Calculated properties

## Rb2TaNiS4 [Fddd]
r2SCAN+rVV10 results
electron density of states mass: 6.6 m_e
effective density of conduction states at 300 K: 4.2e+20 per cm³
distance to the next conduction band of its spin: 0.00 eV
distance to the conduction bottom of the other spin: 1.37 eV
hole mass: 10 m_e
hole density of states mass: 8.1 m_e

## TlMnSnCl5 [C2/c, #15]
r2SCAN+U+rVV10 results
electron density of states mass: 2.0 m_e
effective density of conduction states at 300 K: 7.1e+19 per cm³
distance to the next conduction band of its spin: 0.10 eV
hole mass: 2.1 m_e
hole density of states mass: 3.3 m_e
effective density of valence states at 300 K: 1.5e+20 per cm³

## RbLa2Ti2NbO10 [P4mm]
r2SCAN results
electron density of states mass: 1.1 m_e
effective density of conduction states at 300 K: 2.9e+19 per cm³
distance to the next conduction band: 0.32 eV
hole mass: 3.8 m_e
hole density of states mass: 11 m_e
effective density of valence states at 300 K: 9.7e+20 per cm³

## RbMnSbCl6 [P312, #149]
r2SCAN+U+rVV10 results
electron density of states mass: 3.2 m_e
effective density of conduction states at 300 K: 1.4e+20 per cm³
distance to the next conduction band of its spin: 0.02 eV
hole mass: 31 m_e
hole density of states mass: 19 m_e
effective density of valence states at 300 K: 2e+21 per cm³

## SrSc2Si3O10 [P21/m]
r2SCAN results
electron density of states mass: 24 m_e
effective density of conduction states at 300 K: 3e+21 per cm³
distance to the next conduction band: 0.00 eV
hole mass: 6.5 m_e
hole density of states mass: 6.3 m_e
effective density of valence states at 300 K: 4e+20 per cm³

## Li3MnTaO6 [C2, #5]
r2SCAN+U results
electron density of states mass: 3.2 m_e
effective density of conduction states at 300 K: 1.4e+20 per cm³
distance to the next conduction band of its spin: 0.21 eV
distance to the conduction bottom of the other spin: 0.97 eV
hole mass: 3.3 m_e
hole density of states mass: 3.3 m_e

## Cs3PbPu2O9 [Cm, #8]
r2SCAN results
electron density of states mass: 5.5 m_e
effective density of conduction states at 300 K: 3.3e+20 per cm³
distance to the next conduction band of its spin: 0.07 eV
distance to the conduction bottom of the other spin: 0.21 eV
hole mass: 8.0 m_e
hole density of states mass: 5.5 m_e

## Sr(BF4)F [C2/c, #15]
r2SCAN results
electron density of states mass: 0.67 m_e
effective density of conduction states at 300 K: 1.4e+19 per cm³
distance to the next conduction band: 1.74 eV
hole mass: 2.2 m_e
hole density of states mass: 14 m_e
effective density of valence states at 300 K: 1.3e+21 per cm³

## Sc(NH3)3Cl3 [P-1, #2]
r2SCAN+rVV10 results
electron density of states mass: 10 m_e
effective density of conduction states at 300 K: 8.2e+20 per cm³
distance to the next conduction band: 0.00 eV
hole mass: 5.7 m_e
hole density of states mass: 6.3 m_e
effective density of valence states at 300 K: 4e+20 per cm³

## NASICON-type Na3Fe2(PO4)3 [C2/c, #15]
r2SCAN+U results
electron density of states mass: 34 m_e
effective density of conduction states at 300 K: 5e+21 per cm³
distance to the next conduction band of its spin: 0.00 eV
hole mass: 2.7 m_e
hole density of states mass: 2.9 m_e
effective density of valence states at 300 K: 1.3e+20 per cm³

## Na2NiHfO4 [P2/m, #10]
r2SCAN+U results
electron density of states mass: 9.4 m_e
effective density of conduction states at 300 K: 7.2e+20 per cm³
distance to the next conduction band of its spin: 0.01 eV
hole mass: 2.4 m_e
hole density of states mass: 6.9 m_e
effective density of valence states at 300 K: 4.5e+20 per cm³

## Na3IrH6 [Pnma, #62]
r2SCAN results
electron density of states mass: 1.1 m_e
effective density of conduction states at 300 K: 2.9e+19 per cm³
distance to the next conduction band: 0.00 eV
hole mass: 36 m_e
hole density of states mass: 34 m_e
effective density of valence states at 300 K: 4.9e+21 per cm³